Crystal & Symmetry & Functional & Magnetization M [μB/atom] \\
\hline
rhombohedral NaNdSe₂ & R3̄m, No. 166 & DFT (PBEsol) & 0.75 \\
Ir4Au5Ni & P4/mmm & BEEF-vdW & 0.25 \\